[BEEF-vdW] Ag1 Au1 Pd1 Sn1 (space group F-43m): N(E) within ~0.2 eV of EF = 0.370 states/eV per atom, avg. Fermi velocity vF = 8.921 10⁵ m/s
[TM] Fe1 Pd2 Zn1, (110)-oriented film, thickness ≈ 8 Å, In substituted for the outermost Zn (remark: doubtful): N(E) within ~0.2 eV of EF = 0.575 states/eV per atom, spin polarisation in the vicinity of the Fermi level = -52.11 %
[r2SCAN] (010) Cu1 Ge2 Mg2 Ni1 surface (space group Ibam), 6.2 Å thick: N(E) within ~0.2 eV of EF = 0.636 states/eV per atom
[OFR2] (110) Ir1 Pd1 Si2 surface (space group P21/m), 8.8 Å thick: N(E) within ~0.2 eV of EF = 0.434 states/eV per atom
[MGGAC] (100) Ba2 Bi2 Sn1 surface (space group P4/mbm), 12.6 Å thick (remark: doubtful): N(E) within ~0.2 eV of EF = 0.292 states/eV per atom
[N12] IrRhNi2Al4 (space group P4/mmm), (110) surface, 8.3 Å film (remark: doubtful): N(E) within ~0.2 eV of EF = 0.465 states/eV per atom
[SCAN+rVV10] MoCu (space group P4/mmm): N(E) within ~0.2 eV of EF = 0.682 states/eV per atom, avg. Fermi velocity vF = 5.793 10⁵ m/s
[PBEsol] Al2 Co3 Si1 (space group P4/mmm): N(E) within ~0.2 eV of EF = 0.484 states/eV per atom, spin polarisation in the vicinity of the Fermi level = 24.82 %, G_VRH = 106.6 GPa, Young's modulus E in the Hill approximation = 272.4 GPa, elastic modulus C11 = 304.6 GPa, elastic modulus C12 = 158.9 GPa
[HSE06] (100) Ga2 La1 Pd1 Si1 surface (space group Imm2), 4.2 Å thick: N(E) within ~0.2 eV of EF = 0.371 states/eV per atom
[PBEsol] (110) Sc1 Zn2 Zr1 surface (space group Fm-3m), 11.6 Å thick: N(E) within ~0.2 eV of EF = 0.916 states/eV per atom
[PBEsol] (10-10) Hf2 N3 Sc1 surface (space group P-3m1), 5.5 Å thick: N(E) within ~0.2 eV of EF = 0.457 states/eV per atom
[r2SCAN] (10-10) Pd6 Sb3 Y2 surface (space group P-62m), 13.1 Å thick: N(E) within ~0.2 eV of EF = 0.439 states/eV per atom
[optB88-vdW] (001) Co2 Ir1 W1 surface (space group Cmcm), 8.3 Å thick: N(E) within ~0.2 eV of EF = 0.988 states/eV per atom, spin polarisation in the vicinity of the Fermi level = -26.16 %, maximum local spin moment = 0.761 μB
[HSE06] (0001) Al3 Ti4 surface (space group P63/m), 11.2 Å thick: N(E) within ~0.2 eV of EF = 0.553 states/eV per atom
[HSE06] (101) Co1 Nb2 surface (space group I4/mcm), 5.7 Å thick: N(E) within ~0.2 eV of EF = 0.855 states/eV per atom
[HSE06] (110) Co1 Ga4 Rh3 surface (space group P4/mmm), 4.2 Å thick: N(E) within ~0.2 eV of EF = 0.401 states/eV per atom, spin polarisation in the vicinity of the Fermi level = -4.03 %, maximum local spin moment = 1.795 μB